Calculated properties

Compound	Space group	Functional	Result
SrRu2O4	No. 139	DFT (r2SCAN)	cell volume per atom 14.7 Å^3/atom
Ti3VMn2C	Fd-3m	DFT (r2SCAN)	enthalpy of formation -0.41 eV/atom
LiMn2Pd3	P4/nmm	DFT (r2SCAN)	calculated density 8.39 g/cm^3; energy above the lowest-energy combination of other phases 4 meV/atom; cohesive energy (E_coh) 3.89 eV/atom; D(E_F) 0.27 per eV per atom
Zr2VSi	No. 113	DFT (r2SCAN)	enthalpy of formation -0.57 eV/atom
Sc5Nb3Fe6Be9Al	No. 160	DFT (PBEsol)	enthalpy of formation -0.18 eV/atom
La2YRhO6	No. 14	r2SCAN+rVV10	calculated minimum direct energy gap 2.00 eV
Mg2CrRuO6	R3	r2SCAN+U	enthalpy of formation -2.23 eV/atom
CuNiCoSnS4	No. 4	r2SCAN+rVV10	enthalpy of formation -0.43 eV/atom
Cu3PdSbSe5	Pma2	r2SCAN+rVV10	calculated density 6.36 g/cm^3; energy above the lowest-energy combination of other phases 11 meV/atom; cohesive energy (E_coh) 3.57 eV/atom; D(E_F) 0.58 per eV per atom
Ag3AlP2	No. 72	r2SCAN+rVV10	net magnetization 0.00 μ_B/atom
RhSiSe3Cl	No. 148	r2SCAN+rVV10	cell volume per atom 24.4 Å^3/atom
(112) HfNbMn4Al2 surface	No. 123	DFT (r2SCAN)	work function φ 4.22 eV